With DFT (PBE), we obtain for hexagonal VBaS3 in P63/mmc, hexagonal a net magnetic moment μ of 0.15 Bohr magnetons per atom.